Calculated properties

gaseous CrO2Me2, name: dimethyldioxochromium / ωB97M-V//ωB97X-D3(BJ) (remark: not checked against measurements; the double hybrid and the other functionals disagree) / vertical ionisation energy (VIE) 11.17 eV
gaseous Nb(NH2)5, name: pentaamidoniobium / ωB97M-V//ωB97X-D3(BJ) (remark: not checked against measurements) / vertical ionisation energy (VIE) 8.55 eV / ionization energy (adiabatic) 7.53 eV / adiabatic electron affinity 0.74 eV / vertical photodetachment energy of the anion 1.25 eV
gaseous HfCl2, name: hafnium dichloride / r²SCAN-D4//ωB97X-D3(BJ) (remark: not checked against measurements) / vertical ionisation energy (VIE) 8.15 eV / ionization energy (adiabatic) 7.34 eV / VEA 1.19 eV / adiabatic electron affinity 1.24 eV / vertical photodetachment energy of the anion 1.35 eV
gaseous CHClI, name: chloroiodomethyl radical / ωB97M-V//ωB97X-D3(BJ) (remark: not checked against measurements) / vertical ionisation energy (VIE) 8.13 eV / VEA 0.68 eV / adiabatic electron affinity 1.66 eV / vertical photodetachment energy of the anion 2.68 eV